According to r²SCAN, Co2Si3 in P63cm (spin-paired calculation) has a volume of 12.3 Å³/atom.